DFT results

Compound	Theory	Remark	Adatom adsorption energy, E$_{ads}$ = E(slab+atom) − E(slab) − E(atom) [eV]
a single Co adatom on Cu(100) with Mn in a quarter of its top layer	PBEsol	the same calculation in r2SCAN+rVV10 missed its lab check on metal adatoms; the added element's arrangement is assumed	-4.067
single Ru self-adatom on Ru(0001) under 3% biaxial tension	PBEsol	the same calculation in r2SCAN+rVV10 missed its lab check on metal adatoms	-6.558
Rh adatom on Rh(110)	PBEsol	the same calculation in r2SCAN+rVV10 missed its lab check on metal adatoms; functionals disagree on its spin	-6.024
single Cu adatom on Mo(110) with Al in a quarter of its top layer	PBEsol	the same calculation in r2SCAN+rVV10 missed its lab check on metal adatoms; the added element's arrangement is assumed	-3.677